Simulation summary

Formula  Space group  Case  Method  Remark  Result
InSH  #187  -  WC  -  volume per atom 14.2 Å3/atom
C<sub>4</sub>H<sub>12</sub>Br<sub>4</sub>FeP  #216  biaxial ε<sub>∥</sub> = +1%, (001) plane  r²SCAN+rVV10  -  net magnetic moment μ 0.23 μ_B/atom
Ga<sub>2</sub>CuPt<sub>4</sub>La  #12  -  BLYP  -  electronic DOS in a window of about ±0.2 eV centered on the Fermi energy 0.404 states/eV per atom
Zr<sub>3</sub>TiC<sub>2</sub>Sn<sub>2</sub>  #156  -  HSE06  -  min. optical phonon freq. at Γ (imag. as negative) 68.88 1/cm
mercury chromite  #141  (100)-plane biaxial strain: -3%, cell clamped out of plane  r²SCAN  doubtful  E<sub>strain</sub> 27.47 meV atom⁻¹
TiBi2FeO6  R-3  -1.5% biaxial strain in the (0001) plane  PBEsol  -  electronic DOS in a window of about ±0.2 eV centered on the Fermi energy 0.435 states/eV per atom; spin polarization near E<sub>F</sub> -99.21 %; largest local spin magnetic moment μ<sub>spin</sub> 3.572 Bohr magnetons; E<sub>strain</sub> 5.033 meV atom⁻¹; average in-plane normal stress (+ tensile, − compressive) -4.059 GPa
Zr<sub>3</sub>CdSe  #63  -  PBEsol  -  electronic DOS in a window of about ±0.2 eV centered on the Fermi energy 0.817 states/eV per atom; VRH shear modulus G 34.57 GPa; E<sub>Hill</sub> 93.72 GPa; Poisson's ratio from the Hill-averaged bulk and shear moduli 0.355; longitudinal acoustic velocity (polycrystalline average) 4.640 km/s; polycrystalline transverse sound velocity 2.198 km/s
PbSnCu<sub>4</sub>S<sub>4</sub>Se<sub>2</sub>  #8  -  LDA  -  volume per atom 20.3 Å3/atom
Mo<sub>8</sub>W<sub>2</sub>Nb  #12  biaxial ε<sub>∥</sub> = -2.4%, (010) plane  TM  -  electronic DOS in a window of about ±0.4 eV centered on the Fermi energy 0.538 states/eV per atom
Pb2HgSSe2  Cmc21  -  PBEsol  -  theoretical density 8.217 g cm⁻³; mean nearest-neighbor separation 2.688 Å; length of lattice vector a 17.07 Å; unit-cell edge length b 6.143 Å; c 6.207 Å; Pb-site bond length averaged over the 4 nearest neighbours 2.960 Å
InNi<sub>6</sub>O<sub>8</sub>  #225  -  MACE-MPA-0 (machine-learned potential)  -  min. optical phonon freq. at Γ (imag. as negative) 106.0 1/cm
SmKO<sub>2</sub>  #166  uniaxial strain ε = +1.5% along [11-20]  r²SCAN  -  largest local spin magnetic moment μ<sub>spin</sub> 4.870 Bohr magnetons